Simulation summary

Calculations on dinickel germanide in P-62m with DFT-PBEsol yield a calculated energy gap of 0.0 eV.